Computed values

Formula & Space group & System & Theory & Remark & Vertical transition energy for radiative hole capture, initial charge state +3 [eV] & Vertical hole photoionization energy of the defect in charge state +4 [eV] \\
\hline
monoclinic HfO2 & P21/c & Te on O's site, on the O site with 4 Hf neighbours at a mean 2.20 Å, net spin 0 μB at charge +4 and 1 μB at charge +3 & HISS & it has rearranged away from the named sites; one charge is never the lowest (negative U); an unsure charge correction; the host also self-traps holes; such values missed their lab check & 1.79 & 5.07 \\